- Hf2Pt3Pd3 (P63/mmc), neutral Pt-on-Pd antisite, 32-atom cell: DFT (PBEsol) DOS within ~0.4 eV of E$_{F}$ 0.176 states/eV per atom
- Nb$_{5}$CrCN$_{5}$ (Pm): r²SCAN+rVV10 (remark: not the ground state) DOS within ~0.4 eV of E$_{F}$ 0.369 states/eV per atom, spin polarization near E$_{F}$ 6.35 %, largest atomic spin magnetic moment 2.730 Bohr magnetons